Formula  Symmetry  Theory  Remark  Result  experimental value
InGaAl2As2Sb2  Cc  SevenNet-l3i5 (machine-learned potential)  -  shear modulus (Hill average) 21.78 GPa; Young's modulus (Hill average) 57.43 GPa; highest zone-centre vibration of the computed cell 317.8 cm⁻¹; energy relative to the Fmm2 order 0.910 meV/atom  -
Sn2PbSi5  Cmm2  GFN1-xTB (tight binding)  -  shear modulus (Hill average) 20.94 GPa; Young's modulus (Hill average) 57.06 GPa; Poisson's ratio (Hill average) 0.362; longitudinal speed of sound in a polycrystal 4.528 km/s; transverse speed of sound in a polycrystal 2.103 km/s; elastic Debye temperature 239.1 K  -
Mo3Ag  Pm-3n  PET-OMat-S (machine-learned potential)  -  shear modulus (Hill average) 41.72 GPa; Young's modulus (Hill average) 117.4 GPa; elastic constant C11 340.3 GPa; elastic constant C12 143.8 GPa; elastic constant C44 21.48 GPa; Poisson's ratio (Hill average) 0.407  -
Ta8C5  R-3m  MACE-MPA-0 (machine-learned potential)  -  shear modulus (Hill average) 105.0 GPa; Young's modulus (Hill average) 279.4 GPa; elastic constant C11 472.0 GPa; elastic constant C12 188.5 GPa; elastic constant C13 185.0 GPa; elastic constant C33 417.5 GPa  -
HfZrC2  P4/mmm  MACE-MPA-0 (machine-learned potential)  -  shear modulus (Hill average) 195.9 GPa; Young's modulus (Hill average) 476.5 GPa; elastic constant C11 536.6 GPa; elastic constant C12 152.4 GPa; elastic constant C13 148.8 GPa; elastic constant C33 544.1 GPa  -
SnSiN2O  Cc  DFT-PBE  -  shear modulus (Hill average) 49.40 GPa; Young's modulus (Hill average) 121.2 GPa; Poisson's ratio (Hill average) 0.227; longitudinal speed of sound in a polycrystal 5.808 km/s; transverse speed of sound in a polycrystal 3.452 km/s  -
Au (gold)  I4/mmm  EAM (force field)  doubtful  shear modulus (Hill average) 27.53 GPa; Young's modulus (Hill average) 78.30 GPa; elastic constant C11 186.5 GPa; elastic constant C12 157.5 GPa; elastic constant C44 42.21 GPa; Poisson's ratio (Hill average) 0.422  Au (Fm-3m): shear modulus 28 GPa (hard), Young's modulus 80 GPa, Poisson's ratio 0.4 (298 K)
lonsdaleite (C)  P63/mmc  DFT-PBE  -  shear modulus (Hill average) 523.7 GPa; Young's modulus (Hill average) 1121 GPa; elastic constant C11 1184 GPa; elastic constant C12 96.99 GPa; elastic constant C13 14.70 GPa  C (diamond, Fd-3m): shear modulus 535.7 GPa (298 K, isotropic average), Young's modulus 1000 GPa (298 K)